Crystal & Case & Theory & Remark & Result \\
\hline
amorphous InGaZnO4 & O atom (bonded to 1 In, 1 Ga and 1 Zn; 3.17 Å from the defect) at an O vacancy (charge 0; the missing O was bonded to 1 In and 3 Zn; nearest metals In at 1.6 Å, Zn at 1.8 Å, Zn at 2.2 Å, Zn at 2.6 Å and In at 3.2 Å) & HSE06 on r2SCAN geometries & such values missed their lab check; a learned potential made the glass & quadrupole coupling C_Q of ¹⁷O 4.29 MHz \\
alpha-quartz silicon(IV) oxide & $\mathrm{v_{O}}$–$\mathrm{Hf_{Si}}$, charge 0, atom: Si with 3 O at 1.64 to 1.65 Å, 1.5 Å from the defect & r2SCAN ΔSCF & such values missed their lab check; the frozen core may make Si's shifts 10 to 20% too large & core-level Si 2p binding-energy shift (relative to the perfect crystal) -1.58 eV; initial-state part of the Si 2p shift (relative to the perfect crystal) -0.96 eV; final-state (screening) part of the Si 2p shift (relative to the perfect crystal) -0.62 eV \\
amorphous HfO2 with 6.7 OH per nm² & reaction Ru(tmm)(CO)3 → Ru(tmm)(CO)2* + CO (Ru(tmm)(CO)3 = tricarbonyl(trimethylenemethane)ruthenium) at a full inhibitor layer of ethanol (bound by EtOH + OH* → C2H5O* + H2O; 5.9 per nm²), less one molecule per cell,, 1.19 nm² cell, gas at 10 Pa & transition-state theory on rev-vdW-DF2//r2SCAN+rVV10 & not checked against measurements; one patch of a glass that a learned potential made; with estimated vibrations & log10 of the net rate per site in s⁻¹, ignoring competing reactions (150 °C) -25.5; log10 of the net rate per site in s⁻¹, ignoring competing reactions (250 °C) -20.6; log10 of the net rate per site in s⁻¹, ignoring competing reactions (350 °C) -17.3 \\